Within DFT-LDA, Ti (Fm-3m) is found to have a N(E) within ~0.4 eV of E_F of 1.645 states/eV per atom.

monoclinic La3Re2O10 (C2/m) was studied in GGA-PBE (remark: doubtful: the average over energy may be far from the value at the Fermi level itself, and can even change the other way), where its N(E) within ~0.4 eV of E_F equals 0.183 states/eV per atom.

Within GGA-PBE, Ca3SbVO7 (I4mm) is found to have a N(E) within ~0.4 eV of E_F of 0.243 states/eV per atom, a spin polarization P close to the Fermi level of 77.63 % and a maximum site-projected spin moment of 1.455 Bohr magnetons.

W2MoS6O3 (Cmmm) (at 2 GPa) was studied in GGA-PBE, where its N(E) within ~0.4 eV of E_F equals 0.304 states/eV per atom.

orthorhombic W2RuIrO8 (Cmm2) was studied in GGA-PBEsol (remark: doubtful), where its N(E) within ~0.4 eV of E_F equals 0.361 states/eV per atom.

Within GGA-PBE, trigonal ordered Ta0.5Nb0.5MoC (P3m1) (P3m1 order with 40% unlike pairs) is found to have a N(E) within ~0.4 eV of E_F of 0.369 states/eV per atom.

TaNSe (P21/c) was studied in DFT-LDA, where its N(E) within ~0.4 eV of E_F equals 0.147 states/eV per atom.

orthorhombic MnFeNi2 (Imm2) (+1.5% biaxial strain in the (001) plane) was studied in DFT-LDA, where its N(E) within ~0.4 eV of E_F equals 1.497 states/eV per atom and its maximum site-projected spin moment equals 1.784 Bohr magnetons.